DFT results

CrF6 (space group R-3) by rVV10 -> lowest zone-centre optic mode frequency (negative when imaginary) 89.43 cm⁻¹
LiSr2CuO4 (space group P4/mmm), at the lattice parameters of LiSr2AgO4 by optB86b-vdW (remark: doubtful: the gap is so narrow that the bands may be crossed or inverted) -> theoretical VBM–CBM gap 0.1 eV
CaScTiPt2 (space group I-4m2) by vdW-DF -> volume 22 Å³ per atom
Al2GeS (space group I-42d) by SG4 -> lowest zone-centre optic mode frequency (negative when imaginary) 79.51 cm⁻¹, mean clamped-ion dielectric constant 10.89, n_avg (long-wavelength limit, mean over directions) 3.299
CsCl-type iron monosilicide, at a pressure of 9 GPa by HSE03 -> volume 10 Å³ per atom
H6O2ICl (space group R3m), -2% biaxial strain in the (0001) plane by PET-MAD-S 1.6+D3(BJ) (machine-learned potential) (remark: without LO-TO splitting) -> ω_max(Γ) 3011 cm⁻¹
CsNO3 (cesium nitrate) (space group Pmmn) by PBEsol -> theoretical direct band gap 3.086 eV
ordered Na0.5Li0.5InTe2 (space group I-4), +1.5% shear, axes [001] and [100] by HISS -> theoretical VBM–CBM gap 2.5 eV